DFT results

When the reaction O-H* + Ru(acac)2(CO)2 → O-Ru(acac)(CO)2* + Hacac (Ru(acac)2(CO)2 = bis(acetylacetonato)dicarbonylruthenium) at a full inhibitor layer of (dimethylamino)trimethylsilane (bound by SiMe3(NMe2) + H* → SiC3H9* + C2H7N; 2.8 per nm²) on amorphous SiO2 surface with an OH density of 4.1 nm⁻² (surface cell area 1.45 nm², p = 10 Pa) is calculated with transition-state theory on r2SCAN+rVV10 (remark: not checked against measurements; from a constrained structure, not a true saddle; one patch of a glass that a learned potential made; the slab has a lower form; with estimated vibrations), the log10 of the prefactor of the reaction from the adsorbed state in s⁻¹ at 250 °C is 10.7 and the common logarithm of the forward reaction rate coefficient (per second, from the adsorbed state) at 250 °C is -26.2.